Calculated properties

When the reaction SiH3Cl(g) → SiH2Cl* + H* (dissociative adsorption; SiH2Cl goes to the Sn atom and H to the Ge atom) at neighbouring atoms of two dimers in one row (bare Ge and bare Sn) on clean Ge(001)-2×1 (2.56 nm² cell) is calculated with r2SCAN+rVV10, the difference in zero-point energy between the transition state and the adsorbed state is -0.05 eV, the zero-point correction to E<sub>TS</sub>, with the separated reactants as the zero of energy is -0.04 eV, the ΔZPE_ads before reaction is 0.01 eV and the zero-point vibrational contribution to the energy of reaction, with the separated reactants as the zero of energy and the product as the final state is 0.01 eV. We ran a mean-field microkinetic model on r2SCAN+rVV10//rev-vdW-DF2 (worse than guessing on published processes) on W growth on W(110) by thermal ALD with W((CH<sub>3</sub>)<sub>3</sub>CN)2(N(CH<sub>3</sub>)<sub>2</sub>)2, then an O<sub>2</sub> dose, then a H<sub>2</sub> dose (doses: 10 Pa for 2 s then 100 Pa for 10 s then 100 Pa for 10 s, with 5 s purges) (remark: this model missed its lab check; the model has no sink for the precursor's carbon, so any that stays limits growth; saturation is unsure, as dense layers rebuild the surface; no growth of W, with solid WO2 favoured; that may be false, as this functional puts deposition too far uphill) and found that its net W growth per cycle at 400 °C is 0.0072 atoms/nm². When the reaction Pt(acac)2(g) + 3/4 Zn(C2H5)2(g) → Pt(s) + 3/4 Zn(g) + 7/4 Hacac(g) + 15/8 C2H4(g) + 1/2 CO(g) (Hacac: acetylacetone (enol), acac: acetylacetonate) is calculated with r2SCAN+rVV10//rev-vdW-DF2 (remark: this method missed its lab check, putting depositions too far uphill), the ΔE<sub>rxn</sub> (electronic) is 1.33 eV, the free energy change of the reaction at 200 °C, 1 bar of each gas is -1.11 eV, the free energy change of the reaction at 300 °C, 1 bar of each gas is -1.58 eV and the free energy change of the reaction at 400 °C, 1 bar of each gas is -2.03 eV. When an O atom (bonded to 3 Ga at 1.86 to 1.99 Å) in a-In-Ga-O (cation ratio In:Ga = 1:5) (quenched, defect-free, sample ID 3) is calculated with LAK on r2SCAN geometries (remark: such values missed their lab check; a learned potential made the glass), the ¹⁷O quadrupolar coupling constant C_Q is 5.08 MHz.